{"compound": "surface reaction PF3_ads → PF2_ads + F_ads on single-crystal Mo(110)", "method": "rev-vdW-DF2", "remark": "not checked against measurements", "reaction energy (each species adsorbed separately) [eV]": -1.04}
{"compound": "the reaction CHCHCHC(CH)CHC* → CCHCHC(CH)CHC* + H* on Ru(0001)", "method": "optB88-vdW//rev-vdW-DF2", "remark": "not checked against measurements", "reaction energy (each species adsorbed separately) [eV]": -0.31}